DFT results

## ordered Ga0.125Al0.875N (space group Cm), boron-for-aluminum substitution, an ordered alloy, on the 4b site with 4 N neighbours at a mean 1.89 Å
r²SCAN with HSE06 band edges + a polaron self-interaction correction results
remark: may be too deep; a charge may not be stable; the host's gap may be too narrow
(+/0) charge transition level above the VBM: 0.09 eV
(+/0) charge transition level below the CBM: 5.14 eV

## indium monophosphide (InP), sulfur-for-phosphorus substitution
DD-RSH-CAM + a hydrogenic model with r²SCAN's band mass results
remark: this method missed its lab check
(+/0) charge transition level above the VBM: 1.45 eV
(+/0) charge transition level below the CBM: 0.00 eV
expt.: InP (F-43m): defect level below the conduction band 7 meV (for S, donor)

## HfZrO4 (space group Cmmm), Ge on Hf's site
r²SCAN with HSE06 band edges results
remark: the host's gap may be too narrow
(0/2-) charge transition level above the VBM: 3.83 eV
(0/2-) charge transition level below the CBM: 1.47 eV

## α-trisilicon tetranitride (space group P31c), titanium-for-silicon substitution, on the 6c site with 4 N neighbours at a mean 1.74 Å
DD-RSH-CAM results
remark: less sure for a partly filled d or f shell; this method missed its lab check
(0/-) charge transition level above the VBM: 4.24 eV
(0/-) charge transition level below the CBM: 3.01 eV

## cubic scandium sesquioxide, molybdenum-for-scandium substitution, on the 8a site with 6 O neighbours at a mean 2.12 Å
HSE06 hybrid DFT results
remark: less sure for a partly filled d or f shell; the host's gap may be too narrow
(3+/2+) charge transition level above the VBM: 1.82 eV
(3+/2+) charge transition level below the CBM: 3.89 eV
(2+/+) charge transition level above the VBM: 2.54 eV
(2+/+) charge transition level below the CBM: 3.18 eV
(+/0) charge transition level above the VBM: 3.21 eV
(+/0) charge transition level below the CBM: 2.50 eV

## aluminium nitride (AlN), oxygen–oxygen defect pair (O_N–O_N), in its lowest form at each charge
HSE06 hybrid DFT results
remark: the pair may not be bound; not checked against measurements
(2+/0) charge transition level above the VBM: 4.27 eV
pressure coefficient of ε(+2/0) − E_V: 19 meV/GPa
pressure coefficient of E_C − ε(+2/0): 24 meV/GPa

## 4H-carborundum (space group P63mc), copper-for-silicon substitution, on the hexagonal site of Si, net spin 1 μB at charge -2 and 0 μB at charge -3
DD-r²SCAN results
(2-/3-) charge transition level above the VBM: 2.93 eV
(2-/3-) charge transition level below the CBM: 0.57 eV

## zinc monoselenide (ZnSe), chlorine-for-selenium substitution
DD-RSH-CAM + a hydrogenic model with r²SCAN's band mass results
remark: this method missed its lab check
(+/0) charge transition level above the VBM: 3.06 eV
(+/0) charge transition level below the CBM: 0.02 eV
expt.: ZnSe (F-43m): defect level below the conduction band 0.027 eV (for Cl, donor, optical), defect level below the conduction band 26.9 meV (for Cl, shallow donor)

## monoclinic hafnium(IV) oxide, fluorine at an interstitial site, net spin 1 μB at charge 0 and 0 μB at charge -1, in a metastable form at charge 0
HISS results
remark: this method missed its lab check
(0/-) charge transition level above the VBM: 1.74 eV
(0/-) charge transition level below the CBM: 4.83 eV

## 2H-tungsten(IV) selenide, silicon-for-selenium substitution
HSE06 hybrid DFT results
(0/-) charge transition level above the VBM: 0.57 eV
(0/-) charge transition level below the CBM: 0.95 eV

## ordered In0.75Al0.25As (space group P-43m), sulfur-for-arsenic substitution, an ordered alloy
HSE06 + a hydrogenic model with r²SCAN's band mass results
remark: spin-orbit coupling matters here, and is left out; this method missed its lab check
(+/0) charge transition level above the VBM: 1.04 eV
(+/0) charge transition level below the CBM: 0.00 eV

## cubic BAs (space group F-43m), Na on B's site
HSE06 hybrid DFT results
remark: not converged with the cell's size
(+/0) charge transition level above the VBM: 0.35 eV
(+/0) charge transition level below the CBM: 1.48 eV
(0/-) charge transition level above the VBM: 1.04 eV
(0/-) charge transition level below the CBM: 0.79 eV

## α-quartz silicon(IV) oxide, scandium-for-silicon substitution, net spin 2 μB at charge +1 and 1 μB at charge 0, in a metastable form at charge +1
r2SCAN meta-GGA results
remark: the same atoms are lower as another defect; one charge would lose its carrier to a band; this method missed its lab check
(+/0) charge transition level above the VBM: -0.15 eV
(+/0) charge transition level below the CBM: 6.76 eV

## tellurium-I, lithium at an interstitial site
HSE06 + a hydrogenic model with r²SCAN's band mass results
remark: an unsure finite-size correction; a lower state may be missing; spin-orbit coupling matters here, and is left out; this method missed its lab check
(+/0) charge transition level above the VBM: 0.72 eV
(+/0) charge transition level below the CBM: 0.00 eV

## Zr interstitial within a freestanding 1T-ZrS2 monolayer
r²SCAN+rVV10 + SOC results
remark: a carrier spreads over the cell; the same atoms are lower as another defect; such values missed their lab check
(+/0) charge transition level above the VBM: 1.31 eV
(+/0) charge transition level below the CBM: 0.18 eV
defect level ε(+1/0) with respect to the vacuum level: -5.45 eV

## c-boron nitride, oxygen-for-nitrogen substitution, net spin 1 μB at charge 0 and 0 μB at charge -1
DD-r²SCAN results
remark: one charge is never the lowest (negative U)
(0/-) charge transition level above the VBM: 5.86 eV
(0/-) charge transition level below the CBM: 0.82 eV

## elemental silicon (Si), gallium–zinc defect pair (Ga_Si–Zn_Si), in its lowest form at each charge
HSE06 hybrid DFT results
(0/-) charge transition level above the VBM: 0.23 eV
pressure coefficient of ε(0/-1) − E_V: -4 meV/GPa
pressure coefficient of E_C − ε(0/-1): -14 meV/GPa

## an extra In atom in amorphous SiO2 of ordinary density, built by bond switching, mean over cells' lowest sites
r²SCAN+rVV10 on r²SCAN geometries results
remark: not checked against measurements; the glass is a bond-switching model; inside a band
(3+/2+) charge transition level above the VBM: -0.24 eV
(2+/+) charge transition level above the VBM: -0.06 eV

## α-aluminum(III) oxide (space group R-3c), nitrogen–copper defect pair (N_O–Cu_i), in its lowest form at each charge
DD-r²SCAN results
remark: not checked against measurements
(+/0) charge transition level above the VBM: 5.17 eV
pressure coefficient of ε(+1/0) − E_V: 3 meV/GPa
pressure coefficient of E_C − ε(+1/0): 48 meV/GPa

## Ni adatom on free-standing monolayer GaS
dielectric-dependent range-separated hybrid r²SCAN results
remark: the same atoms are lower as another defect; such values missed their lab check
(0/-) charge transition level above the VBM: 3.69 eV
(0/-) charge transition level below the CBM: 0.60 eV
defect level ε(0/-1) with respect to the vacuum level: -3.65 eV

## an adatom of Au on free-standing monolayer 1T-PtSe2
rev-vdW-DF2 results
remark: such values missed their lab check
(+/0) charge transition level above the VBM: 0.26 eV
(+/0) charge transition level below the CBM: 1.04 eV
defect level ε(+1/0) with respect to the vacuum level: -5.60 eV

## beta-gallium sesquioxide, phosphorus-for-gallium substitution, on the 4i site with 4 O neighbours at a mean 1.85 Å
HSE06 + a hydrogenic model with r²SCAN's band mass results
remark: the host's gap may be too narrow
(2+/+) charge transition level above the VBM: 4.10 eV
(2+/+) charge transition level below the CBM: 0.12 eV
(+/0) charge transition level above the VBM: 4.19 eV
(+/0) charge transition level below the CBM: 0.03 eV

## germanium (Ge), copper substitutional, net spin 1 μB at charge -2 and 0 μB at charge -3
r2SCAN meta-GGA results
remark: one charge would lose its carrier to a band; this method missed its lab check
(2-/3-) charge transition level above the VBM: 0.49 eV
(2-/3-) charge transition level below the CBM: -0.04 eV

## Mo atom inserted into amorphous SiBCN containing 8% H, mean over cells' lowest sites
HSE06 on r²SCAN geometries results
remark: not checked against measurements; the glass is a bond-switching model; the guest binds to a flaw of the glass in some cells; charge or spin leaves the guest in some cells
(2+/+) charge transition level above the VBM: 0.70 eV

## C on S's site in free-standing monolayer 2H-MoS2
dielectric-dependent range-separated hybrid r²SCAN results
remark: such values missed their lab check
(0/-) charge transition level above the VBM: 1.75 eV
(0/-) charge transition level below the CBM: 1.01 eV
defect level ε(0/-1) with respect to the vacuum level: -4.91 eV

## Zn on Sn's site in free-standing monolayer 1T-SnSe2
dielectric-dependent range-separated hybrid r²SCAN results
remark: a shallow level, mostly set by the cell's size; depends on the cell's size; the same atoms are lower as another defect; a charge is only barely stable; such values missed their lab check
(2+/+) charge transition level above the VBM: 1.03 eV
(2+/+) charge transition level below the CBM: 1.33 eV
defect level ε(+2/+1) with respect to the vacuum level: -6.01 eV

## indium gallium zinc oxide (InGaZnO4) (space group P2/m), hafnium–vacancy defect pair (Hf_In–V_O), with its cations ordered, on the In site with 6 O neighbours at a mean 2.19 Å and the O site with 1 Ga + 3 In neighbours at a mean 2.15 Å, net spin 1 μB at charge +2 and 0 μB at charge +1, in a metastable form at charge +1
r2SCAN meta-GGA results
remark: one charge is never the lowest (negative U); the pair isn't bound at some charges; this method missed its lab check
(2+/+) charge transition level above the VBM: 1.60 eV
(2+/+) charge transition level below the CBM: 0.19 eV

## bixbyite In2O3 (space group Ia-3), Al on In's site next to N on O's site, in its lowest form at each charge
r2SCAN meta-GGA results
remark: its two charges lie on unlike sites or axes; not checked against measurements
(+/0) charge transition level above the VBM: 1.04 eV
pressure coefficient of ε(+1/0) − E_V: -7 meV/GPa
pressure coefficient of E_C − ε(+1/0): 41 meV/GPa

## N_O defect in a-In-Zn-O (In/Zn = 5/1), at an O site originally bonded to In at 2.09 Å, In at 2.14 Å, In at 2.19 Å
HSE06 hybrid DFT results
remark: a learned potential made the glass; not checked against measurements, and a related check on crystals missed; one site in one model
(+/-) charge transition level above the VBM: 2.02 eV

## tetragonal zirconium(IV) oxide, tin-for-zirconium substitution
r²SCAN with HSE06 band edges results
remark: the host's gap may be too narrow; the carriers probably lie mostly on the host's atoms
(0/2-) charge transition level above the VBM: 4.49 eV
(0/2-) charge transition level below the CBM: 1.22 eV

## zinc-blende Ge0.5Si0.5, bromine-for-germanium substitution
r²SCAN with HSE06 band edges results
remark: a charge may not be stable; a lower state may be missing
(2+/+) charge transition level above the VBM: 0.15 eV
(2+/+) charge transition level below the CBM: 0.94 eV

## rutile tin(IV) oxide (space group P42/mnm), cadmium-for-tin substitution
r²SCAN with HSE06 band edges results
remark: the host's gap may be too narrow; the carriers probably lie mostly on the host's atoms
(0/-) charge transition level above the VBM: 1.32 eV
(0/-) charge transition level below the CBM: 1.53 eV
(-/2-) charge transition level above the VBM: 1.79 eV
(-/2-) charge transition level below the CBM: 1.06 eV